BeAl2SiN4 [I-42m] was studied in HSE06, where its formation energy per atom equals -1.4 eV/atom.
Within r2SCAN, PtIrO4 [Cmmm] is found to have a formation energy per atom of -0.8 eV/atom.
Within r2SCAN, YCo9Si4 [I4/mcm] is found to have a formation energy per atom of -0.4 eV/atom.
Within r2SCAN+U, ZnNi3B4O10 [P1] is found to have a formation energy per atom of -2.1 eV/atom.